Computed values

NiCu2Pt in P4/mmm, tetragonal by PET-OMat-S (machine-learned potential) => lowest Γ-point phonon frequency excluding acoustic modes (imaginary reported as negative) 131.8 cm^-1